Calculated properties

- p(2×2)-O/Ir(111) (0.25 ML, fcc hollow), surface Ir atom (bonded to 9 Ir, and to O of the adsorbate; 1.2 Å below the adsorbate-free surface's top heavy atom) beside intact adsorbed Mo(CO)6, surface coverage 0.98 nm⁻²: RPBE ΔSCF on r²SCAN+rVV10 geometries (remark: its lab check passed, but had no case like this; partly dissociated, with a bond stretched by over 18%; at best metastable, as a reacted form is lower; a bond of the surface opens) binding energy of the Ir 4f7/2 photoemission line (zero at the Fermi level, calibrated using one measured line) 60.39 eV, Ir 4f7/2 core-level shift with respect to the substrate line -0.42 eV